DFT results

DFT-r2SCAN predicts that Ca$_{12}$Sn$_{3}$SiO$_{4}$ (P4/mmm) (remark: doubtful: the cell and its end members may not have kept one structure) has an E$_{mix}$ (ref. Ca$_{3}$SiO and Ca$_{3}$SnO, both Pnma) of 3.594 meV atom⁻¹.